Calculated properties

compound  system  method  remark  Hf 4f7/2 core-level shift with respect to the substrate line [eV]  initial-state contribution to the Hf 4f7/2 core-level shift relative to the substrate peak [eV]  final-state contribution to the Hf 4f7/2 core-level shift relative to the substrate peak [eV]
(001) facet of monoclinic-phase HfO2, fluorinated to 7.6 bridging F per nm²  surface Hf atom (bonded to 5 O and F, and to 2 F of the adsorbate; 1.4 Å below the adsorbate-free surface's top heavy atom) beside reacted F2 (split into 2 × F (on Hf)), areal coverage of 0.95 per square nanometer  r²SCAN ΔSCF on r²SCAN+rVV10 geometries  its lab check passed, but had no case like this; one of several forms of this termination; the surface is metastable, as it has a lower form; other products may be lower; less sure for a transition metal in a compound  0.19  -0.08  0.27